DFT-r2SCAN run on Ti₆O₁₁(OH)₂ [C2/m, no. 12] finished: elastic stiffness constant C11 = 105 GPa, elastic stiffness constant C12 = 47.2 GPa, elastic stiffness constant C13 = 65.7 GPa, elastic stiffness constant C22 = 245 GPa, elastic stiffness constant C23 = 85.6 GPa, elastic stiffness constant C33 = 248 GPa
DFT-r2SCAN run on LiZnF₃ [R3c, no. 161] finished: elastic stiffness constant C11 = 135 GPa, elastic stiffness constant C12 = 59.6 GPa, elastic stiffness constant C13 = 54.4 GPa, elastic stiffness constant C33 = 124 GPa, elastic stiffness constant C44 = 39.0 GPa, elastic stiffness constant C14 = 0.6 GPa
r2SCAN+U run on SnGeVO₆ [P4₂nm, no. 102] finished: elastic stiffness constant C11 = 318 GPa, elastic stiffness constant C12 = 194 GPa, elastic stiffness constant C13 = 170 GPa, elastic stiffness constant C33 = 486 GPa, elastic stiffness constant C44 = 130 GPa, elastic stiffness constant C66 = 234 GPa
DFT-r2SCAN run on Pd₆Sn₂Sb [P-62m, no. 189] finished: elastic stiffness constant C11 = 212 GPa, elastic stiffness constant C12 = 139 GPa, elastic stiffness constant C13 = 125 GPa, elastic stiffness constant C33 = 130 GPa, elastic stiffness constant C44 = 52.6 GPa
r2SCAN+rVV10 run on Y₅SiTe₄ [I4/m, no. 87] finished: elastic stiffness constant C16 = 16.4 GPa
DFT-r2SCAN run on Ti₂CoCu [P4/mmm, no. 123] finished: elastic stiffness constant C11 = 221 GPa, elastic stiffness constant C12 = 102 GPa, elastic stiffness constant C13 = 125 GPa, elastic stiffness constant C33 = 207 GPa, elastic stiffness constant C44 = 82.6 GPa, elastic stiffness constant C66 = 90.0 GPa
r2SCAN+rVV10 run on LiGaBr₄ [P2₁/c, no. 14] finished: elastic stiffness constant C11 = 35.8 GPa, elastic stiffness constant C12 = 7.4 GPa, elastic stiffness constant C13 = 8.9 GPa, elastic stiffness constant C22 = 19.9 GPa, elastic stiffness constant C23 = 7.8 GPa, elastic stiffness constant C33 = 26.3 GPa
r2SCAN+rVV10 run on MnN₂Se₂ [C2/m, no. 12] finished: elastic stiffness constant C46 = -1.8 GPa